Simulation summary

[Tersoff (force field)] B4 ZnO, [11-20] axis strained by +2%, remaining dimensions unchanged: lowest optical phonon at the zone centre (negative if imaginary) = 136.8 cm⁻¹
[PW91] Pb₃Se₂Te (P-3m1, #164), under biaxial strain of +1.5% in the (0001) plane: lowest optical phonon at the zone centre (negative if imaginary) = 15.66 cm⁻¹
[SevenNet-0 (machine-learned potential)] Mg3O2Te (P-3m1) (remark: doubtful: it relaxed to a cell whose proportions differ from the given one's by over 8%): lowest optical phonon at the zone centre (negative if imaginary) = 54.73 cm⁻¹
[MACE-MPA-0 (machine-learned potential)] CdPbP₂ (P-4m2, #115), at 2 GPa: lowest optical phonon at the zone centre (negative if imaginary) = 42.48 cm⁻¹
[DFT-r2SCAN] Th₂N₂Se (I4/mmm, #139), same cell size and shape as Th₂N₂Te: lowest optical phonon at the zone centre (negative if imaginary) = -27.38 cm⁻¹, mean electronic relative permittivity = 7.508, long-wavelength refractive index (mean over directions) = 2.740
[MACE-MPA-0 (machine-learned potential)] c-ZrO₂: lowest optical phonon at the zone centre (negative if imaginary) = 180.4 cm⁻¹
[DFT-PBEsol] ordered Hf₀.₅Zr₀.₅O₂ (P-4m2, #115), uniaxial strain ε = +2.4% along [001]: lowest optical phonon at the zone centre (negative if imaginary) = 79.46 cm⁻¹, mean electronic relative permittivity = 5.313
[DFT-PBEsol] ordered In₀.₃₇₅Al₀.₆₂₅N (Pm, #6): lowest optical phonon at the zone centre (negative if imaginary) = 78.84 cm⁻¹, mean electronic relative permittivity = 5.696, long-wavelength refractive index (mean over directions) = 2.387
[DFT-PBEsol] ordered AlP₀.₂₅As₀.₇₅ (R3m, #160): lowest optical phonon at the zone centre (negative if imaginary) = 58.81 cm⁻¹, mean electronic relative permittivity = 9.222, long-wavelength refractive index (mean over directions) = 3.037
[MACE-MPA-0 (machine-learned potential)] TiNbSi4 (F222): lowest optical phonon at the zone centre (negative if imaginary) = 183.4 cm⁻¹
[DFT (LDA)] Al₃Sb₂As (P3m1, #156): lowest optical phonon at the zone centre (negative if imaginary) = 48.22 cm⁻¹
[DFT (LDA)] GeSe, sheet, +2.25% uniaxial strain along a shortest lattice vector, other dimensions held: lowest optical phonon at the zone centre (negative if imaginary) = 63.49 cm⁻¹